| Compound | Symmetry | Theory | Formation energy [eV/atom] |
|---|---|---|---|
| double perovskite La2LiNbO6 | - | HSE06 | -3.16 |
| Ga2Sc7Te2 | Imm2 | PBEsol | -0.75 |